Ba4ErO12Ru3 (space group Cm, #8), Mössbauer hyperfine parameters of 99Ru | r²SCAN | mean isomer shift against Ru metal -0.11 mm/s